W2Se3Te [P2/m], sheet, 1 layer / TASK (remark: doubtful) / ionization energy: 5.23 eV
BaMg2FeH8 [P-3m1], (10-10) slab, film thickness 3.9 Å / HISS / ionization energy: 5.67 eV
GaAlNAs [Pmn21], (100) slab, film thickness 8.7 Å / r2SCAN+D4 / ionization energy: 5.31 eV
V2O5 [C2/m], 2D slab, 2 monolayers / mBEEF / ionization energy: 9.39 eV
BiAsSe3 [R3m], 2D slab, 2 monolayers / mBEEF (remark: doubtful) / ionization energy: 5.96 eV
KAg2VO4 [I-42m], (100) slab, film thickness 14.5 Å / hybrid DFT (HSE06) / ionization energy: 6.15 eV
PtTeSe4, 2D slab / DFT (PBEsol) / ionization energy: 5.05 eV
CsGaCl3 [P-1], (010) slab, film thickness 19.9 Å / DFT (PBEsol) / ionization energy: 5.90 eV
InGa4N2As3 [R3m], (11-20) slab, film thickness 3.7 Å / DFT (LDA) / ionization energy: 5.55 eV
HgZn2Te3 [Imm2], (010) slab, film thickness 13.2 Å / DFT (r2SCAN) / ionization energy: 5.19 eV
MgPb2Sn2Se5 [Imm2], (010) surface, 12.0 Å film / BLYP / ionization energy: 3.97 eV
In2TiO3 [Pnma], (100) slab, film thickness 17.9 Å / DFT (r2SCAN) / ionization energy: 4.61 eV
Sr2Mn2SnO8 [C2/m], (110) slab, film thickness 5.2 Å / hybrid DFT (HSE06) / ionization energy: 5.80 eV
ordered Ga0.6Al0.4P [Imm2], (100) slab, film thickness 7.7 Å / DFT (LDA) / ionization energy: 5.72 eV
Ge2PtS2Te2 [C2/m], 2D slab, 2 monolayers / DFT (LDA) / ionization energy: 5.73 eV
HfSn2S6, 2D slab / DFT (PBEsol) / ionization energy: 6.81 eV